DFT results

r2SCAN+rVV10 run on Ni15CoFe4 in P4/mmm, No. 123, Al replacing Fe (site 1 of 2), 25% Al finished: density of electronic states g(E) within roughly 0.4 eV on either side of the Fermi level = 0.663 states/eV per atom, spin polarization near the Fermi level = -56.92 %, net spin magnetization integrated over the cell = 20.89 μB, largest local spin magnetic moment μ_spin = 3.212 μB
PBEsol run on Ti6Zr2Si7Ge in Cm, No. 8, neutral vacant Ti site (site 4 of 5), 32-atom cell finished: density of electronic states g(E) within roughly 0.4 eV on either side of the Fermi level = 0.457 states/eV per atom
HSE06 run on Sn3Si8C3 in Cm, No. 8 finished: density of electronic states g(E) within roughly 0.4 eV on either side of the Fermi level = 0.135 states/eV per atom
HSE06 run on YRhAl5 in P4/mmm (remark: doubtful) finished: density of electronic states g(E) within roughly 0.4 eV on either side of the Fermi level = 0.199 states/eV per atom